Computed values

BuSH adsorbed on bare Rh(111) (undissociated, 1.01 molecules/nm²) was studied in vdW-DF2 (remark: at best metastable, as a reacted form is lower in r2SCAN+rVV10), where its shortest S(adsorbate)-Rh(surface) bond length equals 2.38 Å.